DFT results

## Hf2NbAl (space group P4/mmm, #123)
DFT (r2SCAN) results
states at the Fermi level: 0.68 per eV per atom